We ran HSE06 ΔSCF on an O atom (bonded to 2 Al at 1.73 to 1.83 Å with an angle of 131°; 4.6 Å from the defect's centre; 2.7 Å into the amorphous Al2O3 from the interface) at an As vacancy (charge +3; 1.9 Å into the In0.5Ga0.5As from the interface) in a stack of Al2O3/cation-terminated In0.5Ga0.5As(001) (remark: atoms' shifts narrowly missed their lab check; one small model of the interface; the alloy is an ordered stand-in; includes a wider rearrangement of the stack; a bond of the stack has broken; not converged with the cell's size) and found that its core-level O 1s binding-energy shift (relative to the same atom without the defect) is 0.67 eV.
When Si2H6* dissociation to 2 SiH3* on Ru(0001) pre-covered with 11.8 Si atoms/nm² (simulation cell of 1.02 nm² in the surface plane) is calculated with RPBE//rev-vdW-DF2 (remark: not checked against measurements; the surface itself rearranges; the layer rearranges into a lower form than its reference; the layer has a lower arrangement that the search missed), the reaction energy (each species adsorbed separately) is -1.58 eV.
When Hf(NEt2)4 adsorbed on amorphous HfO2 with 6.7 OH per nm² (molecularly adsorbed at 0.42 per nm²) is calculated with ωB97M-V//r²SCAN+rVV10 (remark: not checked against measurements; one small patch, and a learned potential made the glass; at best metastable, as a reacted form is lower in r2SCAN+rVV10), the adsorption energy (negative if bound) is -1.59 eV.
When a Zn atom (bonded to 4 O at 1.89 to 2.03 Å) in amorphous indium gallium zinc oxide with an atomic ratio of In:Ga:Zn = 1:1:2 (melt-quench model no. 2, without defects) is calculated with HSE06 on r²SCAN geometries (remark: such values missed their lab check; a learned potential made the glass), the quadrupole coupling C_Q of ⁶⁷Zn is -23.3 MHz.
When the band of the bend of OH bonded to Si (mixed with the motion of the slab's own bonds; the lower in wavenumber of 2 such; one mode per cell) at the reacting site after the step O-H* + SiH2I2 → O-SiH2I* + HI on α-cristobalite SiO2(101) with 4.9 single silanols per nm² (1.6 nm² cell) is calculated with rev-vdW-DF2 (remark: such values missed their lab check in r2SCAN+rVV10; the product may have lower forms; less sure, as it couples to atoms that were held), the harmonic wavenumber is 819 cm-1.
We ran ωB97X-D3(BJ) on the metathesis reaction ScCl3 + Al(CH3)3 → Sc(CH3)Cl2 + Al(CH3)2Cl in the gas phase and found that its reaction entropy at 298 K and 1 bar is 26.6 J/(mol K) and its zero-point contribution to the reaction enthalpy is -2.8 kJ/mol.
We ran r²SCAN-D4//PBE0-D3(BJ) on gaseous CoO and found that its energy of the broken-symmetry doublet relative to the quartet is 63.8 kJ/mol.
When an In atom (bonded to 7 O; to 6 O without the defect; 3.56 Å from the defect) at an O vacancy holding one H (charge -1; as H on metal; the missing O was bonded to 3 In and 1 Ga; nearest metals Ga at 1.7 Å, In at 1.8 Å, In at 2.5 Å, Ga at 3.6 Å and Ga at 3.7 Å) in amorphous In-Ga mixed oxide with a molar In-to-Ga ratio of 1:1 is calculated with r2SCAN meta-GGA (remark: not checked against measurements; a learned potential made the glass; metals trap two of the electrons, and in HSE06 such forms are almost never as stable as charge +1; without the cell's charged background, about 0.2 eV higher per unit of positive charge; with the core hole its sign may differ), the initial-state In 1s binding-energy shift (relative to its element's mean in the defect-free film) is 0.46 eV and the initial-state In 1s binding-energy shift (relative to the same atom without the defect) is 0.02 eV.
We ran r²SCAN+rVV10 on the reaction MoCl5 → MoCl4* + Cl* at a full inhibitor layer of butylphosphonic acid (bound by BuPO3H2 → PC4H10O3* + ½ H2; 5.4 per nm²) on bare tungsten(110) (lateral cell area: 1.48 nm²) (remark: not checked against measurements; a product has no bond to the surface, and might desorb; other bonds change too) and found that its reaction energy (from the separated reactants to the adsorbed products) is -1.62 eV.
When the second transition state in the aqueous cleavage of the Si-O bond of SiH2(OH)-OSiH3 (a cluster model of hydrogen silsesquioxane) by HF (3 further explicit waters, etchant at 1 mol/L, associative path; at this point: H transfer) is calculated with ωB97M-V/SMD//B3LYP-D4, the Si-O Wiberg bond order (bond to the leaving group) is 0.40, the intrinsic atomic orbital charge on the central Si is 1.41 e and the intrinsic atomic orbital charge on the leaving O is -0.92 e.
We ran r²SCAN+rVV10 on rescaled PBEsol geometries on adsorbed atomic H on the (100) surface of Cu (Fm-3m) (unreconstructed, with the step along [011], on the vicinal (9 -1 1) surface with terraces 11.4 Å wide, one H per 7.6 Å of step, with H at the step, bonded to 2 Cu of the step's edge and 1 Cu of the step's foot) (remark: not checked against measurements) and found that its energy relative to its best terrace site is -0.06 eV.
We ran HSE06 ΔSCF on r²SCAN geometries on a Ga atom (neighbours O at 1.80, 1.82 and 1.84 Å; H at 1.70 Å; nearest metal Ga at 3.11 Å; 1.7 Å from the defect) at an O vacancy holding one H (charge +1; as H on metal; the missing O was bonded to 2 Ga and 2 Zn; nearest metals Ga at 1.8 Å, Ga at 1.9 Å, Zn at 2.6 Å, Zn at 3.3 Å and Zn at 3.6 Å) in low-density a-InGaZnO4 model with ρ = 5.24 g·cm⁻³ (remark: not checked against measurements; a learned potential made the glass; without the cell's charged background, about 0.2 eV higher per unit of positive charge) and found that its core-level Ga 2p binding-energy shift (relative to its element's mean in the defect-free film) is 0.35 eV.
We ran r²SCAN ΔSCF on r²SCAN+rVV10 geometries on the clean β-Ga2O3(010) surface (remark: its lab check passed, but had no case like this; the surface is metastable, as it has a lower form; its calibration, in a metal, may not carry over) and found that its core-level Ga 2p3/2 binding energy (interior line, about 4 Å deep, from the vacuum level, calibrated to one measured line) is 1123.11 eV.
We ran r²SCAN on r²SCAN+rVV10 geometries on a surface Rh atom (bonded to 9 Rh, and to F of the adsorbate; level with the adsorbate-free surface's top heavy atom; one of 6 alike) beside reacted XeF2 (split into Xe (on Rh) and 2 × F (on Rh)) on clean (111) surface of rhodium (at a coverage of 1.01/nm²) (remark: other products may be lower) and found that its Bader charge of Rh (ground state) is 0.12 e, its Bader charge of Rh (with the core hole, counting its charge) is -0.01 e and its range of the initial-state Rh 3d5/2 shifts over the like atoms (highest less lowest) is 0.09 eV.
When gaseous AlCl2(NCO) (name: dichloro(isocyanato)aluminium) is calculated with ωB97X-D3(BJ), the Hirshfeld charge on the Al atom is 0.64 e, the Hirshfeld charge on each Cl atom is -0.18 e and the Hirshfeld charge on the isocyanato ligand is -0.27 e.
We ran scalar-relativistic Hartree-Fock on a neutral Rb atom interacting with a neutral Ir atom in vacuum (state: lowest found, energy reference: free atoms) (remark: not checked against measurements) and found that its interaction energy (0.35 Å apart) is 9683.4 eV, its interaction energy (0.4 Å apart) is 6668.5 eV, its interaction energy (0.45 Å apart) is 4699.3 eV, its interaction energy (0.5 Å apart) is 3335.2 eV, its interaction energy (0.6 Å apart) is 1765.6 eV and its interaction energy (0.7 Å apart) is 1016.2 eV.
We ran r2SCAN meta-GGA on an In atom (with a share of the trapped electrons; neighbours O at 2.08, 2.11 and 2.17 Å; nearest metal In at 2.69 Å; 2.64 Å from the defect) at an O vacancy holding one H (charge -1; as H on metal; the missing O was bonded to 3 In; nearest metals In at 2.1 Å, In at 2.2 Å, In at 2.3 Å, In at 2.6 Å and In at 3.6 Å) in amorphous indium gallium zinc oxide with an atomic ratio of In:Ga:Zn = 10:1:1 (remark: not checked against measurements; a learned potential made the glass; it may ionize in a larger cell; metals trap two of the electrons, and in HSE06 such forms are almost never as stable as charge +1; without the cell's charged background, about 0.2 eV higher per unit of positive charge; with the core hole its sign may differ) and found that its initial-state In 1s binding-energy shift (relative to its element's mean in the defect-free film) is 0.33 eV and its initial-state In 1s binding-energy shift (relative to the same atom without the defect) is 0.16 eV.
When the reaction GaCl3(g) + H* → GaCl2* + HCl(g) (exchange with a surface group; the two bonds swap partners) at a surface Ge atom on H-covered Ge(001)-2×1 (2.56 nm² cell) is calculated with rev-vdW-DF2//r²SCAN+rVV10 (remark: not checked against measurements; a lower path may exist), the activation barrier (from the adsorbed state) is 1.05 eV, the transition-state energy (relative to the separated reactants) is 0.32 eV, the reverse barrier (from the adsorbed products) is 0.73 eV and the overall barrier (largest rise from any state to a later one, desorption included) is 1.05 eV.
We ran binary-encounter-Bethe (BEB) theory on Hartree-Fock orbitals with an ωB97M-V threshold on gaseous RuI2(CO) (name: carbonyldiiodoruthenium) (remark: not checked against measurements; Hartree-Fock's electronic state may differ from DFT's) and found that its total electron-impact ionization cross section at 10 eV is 0.173 Å², its total electron-impact ionization cross section at 12 eV is 1.66 Å², its total electron-impact ionization cross section at 15 eV is 4.44 Å², its total electron-impact ionization cross section at 20 eV is 8.30 Å², its total electron-impact ionization cross section at 30 eV is 13.2 Å² and its total electron-impact ionization cross section at 50 eV is 16.4 Å².
When hcp Hf (10-12)[1-210] symmetric tilt grain boundary is calculated with RPBE (remark: the same calculation in r2SCAN missed its lab check), the grain boundary energy is 0.402 J/m².
We ran ωB97M-V//r²SCAN+rVV10 on Hf(NMe2)4 adsorbed on β-Si3N4(0001) with 6.0 OH and 6.0 NH per nm² (coverage 0.67 per nm², reacted: HfC8H25N4 (with H from the surface, on O)) (remark: not checked against measurements; the surface is metastable, as it has a lower form; other products may be lower) and found that its reactive adsorption energy from the gas (negative if exothermic) is -2.13 eV.
When the reaction 2 TaBr5(g) + 13/3 [Al(CH3)2Cl]2(g) → Ta2Al(s) + 13/3 Al(CH3)Cl2(g) + 10/3 AlBr3(g) + 13 CH3(g) is calculated with ωB97M(2) with measured sublimation enthalpies and rev-vdW-DF2's formation energy of the solid (remark: the same calculation in ωB97M-V missed its lab check), the reaction enthalpy at 298 K is 25.66 eV.
When one Pt atom on free-standing pristine monolayer GaSe is calculated with HSE06+rVV10 on r²SCAN+rVV10 geometries (remark: not checked against measurements; a trap on the path costs more to leave), the barrier to pass through the sheet from where it lands is 0.59 eV.
When Si-terminated fluorite CoSi2(111) with an ordered adlayer of one H atom per primitive surface cell ((Co) subsurface layer 0.77 Å below the top layer as cut, p(1×1) cell) is calculated with r2SCAN meta-GGA (remark: not checked against measurements; the layer's order was imposed; the layer has no moiré or disorder to scatter from), the fraction of electrons reflected into another band is 0.46.